Calculations on Cu3Ni4 (R3, no. 146) (same cell size and shape as Pt4Cu3) with SevenNet-0 (machine-learned potential) yield a lowest q = 0 optical phonon frequency ν_opt (minus sign if imaginary) of 56.16 cm-1.

Calculations on cadmium diarsenide (CdAs2) (I4_122, no. 98) (uniaxial strain ∥ [110]: -1.6%) with r²SCAN yield a lowest q = 0 optical phonon frequency ν_opt (minus sign if imaginary) of 51.01 cm-1, a κl,avg (300 K) of 3.649 W/(m K), a κ_lat ⊥ c at 300 K of 2.807 W/(m K), a lattice thermal conductivity in the c direction at 300 K of 5.333 W/(m K) and an isotropic average of the lattice thermal conductivity tensor at 300 K in the absence of isotopic disorder of 3.675 W/(m K).

With PBEsol, we obtain for Au9NiPt2 (C2/m, no. 12) (under biaxial strain of +3% in the (001) plane) a lowest q = 0 optical phonon frequency ν_opt (minus sign if imaginary) of 50.41 cm-1.

With PET-OMAD-S (machine-learned potential), we obtain for Ga4Al3N7 (R3m) a lowest q = 0 optical phonon frequency ν_opt (minus sign if imaginary) of 71.38 cm-1, a κl,avg (300 K) of 102.9 W/(m K), a κ_lat ⊥ c at 300 K of 122.2 W/(m K), a lattice thermal conductivity in the c direction at 300 K of 64.17 W/(m K) and an isotropic average of the lattice thermal conductivity tensor at 300 K in the absence of isotopic disorder of 112.8 W/(m K).

Calculations on H6OsTh (R-3m, no. 166) (at p = 2 GPa) with PBEsol+SOC yield a lowest q = 0 optical phonon frequency ν_opt (minus sign if imaginary) of 77.14 cm-1.

Calculations on Cd4MgS3Te2 (R3m, no. 160) with PBEsol yield a lowest q = 0 optical phonon frequency ν_opt (minus sign if imaginary) of 20.58 cm-1.

Calculations on Cd3Mg2S2Se3 (R3m, no. 160) with PET-OMAD-S (machine-learned potential) yield a lowest q = 0 optical phonon frequency ν_opt (minus sign if imaginary) of 24.31 cm-1.

Calculations on C2Si3 (Cm, no. 8) (under biaxial strain of +1.6% in the (001) plane) with PET-OMAD-S (machine-learned potential) yield a lowest q = 0 optical phonon frequency ν_opt (minus sign if imaginary) of 155.0 cm-1.

Calculations on carbon disulfide (CS2) (Cmce, no. 64) with r2SCAN+D3(BJ) yield a lowest q = 0 optical phonon frequency ν_opt (minus sign if imaginary) of 38.44 cm-1.

Calculations on AlCoNbNi (F-43m, no. 216) (at p = 6 GPa) with r²SCAN yield a lowest q = 0 optical phonon frequency ν_opt (minus sign if imaginary) of 187.2 cm-1.

With PBEsol, we obtain for Ba4C2CuLiO10 (I-42m, no. 121) (uniaxial strain ∥ [100]: +1.5%) a lowest q = 0 optical phonon frequency ν_opt (minus sign if imaginary) of 56.14 cm-1.

With r²SCAN, we obtain for BaCdO8S2 (R-3, no. 148) (same cell size and shape as BaMgS2O8) a lowest q = 0 optical phonon frequency ν_opt (minus sign if imaginary) of 97.76 cm-1, a mean electronic dielectric constant ε∞ of 2.884, a directionally averaged long-wavelength refractive index of 1.698 and a birefringence Δn (ne − no) of -0.019.

With r²SCAN, we obtain for AuNa2O2Rb (Pnnm, no. 58) a lowest q = 0 optical phonon frequency ν_opt (minus sign if imaginary) of 39.76 cm-1.

Calculations on ZrMoSi2 (Pmm2) with PET-OMAD-S (machine-learned potential) yield a lowest q = 0 optical phonon frequency ν_opt (minus sign if imaginary) of 165.5 cm-1.

Calculations on HfPd2 (Immm, no. 71) (same cell size and shape as TaPd2) with PET-OMAD-S (machine-learned potential) yield a lowest q = 0 optical phonon frequency ν_opt (minus sign if imaginary) of 115.0 cm-1.

With N12, we obtain for ordered W0.5Mo0.5O3 (R3m, no. 160) a lowest q = 0 optical phonon frequency ν_opt (minus sign if imaginary) of 36.96 cm-1, a mean electronic dielectric constant ε∞ of 5.533 and a directionally averaged long-wavelength refractive index of 2.352.

Calculations on Ge2Ru (C2/m, no. 12) (uniaxial strain ∥ [100]: +1%) with PBEsol yield a lowest q = 0 optical phonon frequency ν_opt (minus sign if imaginary) of 120.3 cm-1.

With rVV10, we obtain for S2Se4Zr3 (P3m1, no. 156) (same cell size and shape as Ti3S2Se4) a lowest q = 0 optical phonon frequency ν_opt (minus sign if imaginary) of 32.95 cm-1.

Calculations on GePb4S4Se (R3m, no. 160) with PBEsol yield a lowest q = 0 optical phonon frequency ν_opt (minus sign if imaginary) of -26.96 cm-1.

Calculations on Ga3InAs2Sb2 (Pmm2) with LDA+SOC yield a lowest q = 0 optical phonon frequency ν_opt (minus sign if imaginary) of 41.60 cm-1.

With PET-OMAD-S+D3(BJ) (machine-learned potential), we obtain for BaBi2CaZn (Cmc2_1, no. 36) (under biaxial strain of +0.5% in the (001) plane) a lowest q = 0 optical phonon frequency ν_opt (minus sign if imaginary) of 40.15 cm-1.

With PBEsol, we obtain for BeCdHgSe3 (Cm, no. 8) a lowest q = 0 optical phonon frequency ν_opt (minus sign if imaginary) of 30.92 cm-1, a κl,avg (300 K) of 2.264 W/(m K) and an isotropic average of the lattice thermal conductivity tensor at 300 K in the absence of isotopic disorder of 2.286 W/(m K).

With MACE-MPA-0 (machine-learned potential), we obtain for ordered HgS0.25Se0.75 (R3m, no. 160) (same cell size and shape as Cd4SSe3) a lowest q = 0 optical phonon frequency ν_opt (minus sign if imaginary) of 16.62 cm-1.

Calculations on CuNb3 (Cmmm, no. 65) with PET-MAD-S 1.6 (machine-learned potential) yield a lowest q = 0 optical phonon frequency ν_opt (minus sign if imaginary) of 83.40 cm-1.

With HSE06, we obtain for Ir2LaZr2 (I4/mmm, no. 139) (at p = 1 GPa) a lowest q = 0 optical phonon frequency ν_opt (minus sign if imaginary) of 75.81 cm-1.

Calculations on Sr5EuMg2Ag4 (I4/mmm) with SevenNet-l3i5 (machine-learned potential) yield a lowest q = 0 optical phonon frequency ν_opt (minus sign if imaginary) of 37.19 cm-1.

With PBEsol, we obtain for Cd2GaLiO4 (I-42m, no. 121) a lowest q = 0 optical phonon frequency ν_opt (minus sign if imaginary) of 104.0 cm-1.

Calculations on B2NRh2Sr (I4/mmm, no. 139) (at p = 10 GPa) with r²SCAN yield a lowest q = 0 optical phonon frequency ν_opt (minus sign if imaginary) of 138.3 cm-1.

Calculations on Tl3VO4 (Imm2) with r²SCAN yield a lowest q = 0 optical phonon frequency ν_opt (minus sign if imaginary) of 24.06 cm-1, a mean electronic dielectric constant ε∞ of 5.202 and a directionally averaged long-wavelength refractive index of 2.281.

With PBEsol, we obtain for HgS2Sn (P3m1, no. 156) (uniaxial strain ∥ [11-20]: +1.5%) (remark: doubtful: it relaxed to a cell whose proportions differ from the given one's by over 8%) a lowest q = 0 optical phonon frequency ν_opt (minus sign if imaginary) of 19.05 cm-1.

With GFN1-xTB (tight binding), we obtain for S5TeZr3 (P3m1, no. 156) (at p = 6 GPa) (remark: doubtful: it relaxed to a cell whose proportions differ from the given one's by over 8%) a lowest q = 0 optical phonon frequency ν_opt (minus sign if imaginary) of 38.44 cm-1.

Calculations on Au2O4SiZn (I-4, no. 82) with r²SCAN yield a lowest q = 0 optical phonon frequency ν_opt (minus sign if imaginary) of -117.0 cm-1.